Si dangling bond back-bonded to three O atoms near the Si(001)/SiO<sub>2</sub> interface, model 4, 3.8 Å into the amorphous SiO2 from interface 1, total charge +1, reaction: Si-H + H on an anion → bare Si + H2 by HISS (remark: one path at one site in one model; the bonds that change differ from those named; the reactants have a lower arrangement; the same calculation in HSE06 missed its lab check) → initial-state energy E<sub>IS</sub> referenced to an isolated neutral DB, H<sub>2</sub>(g) and a hole at the silicon valence band edge -1.19 eV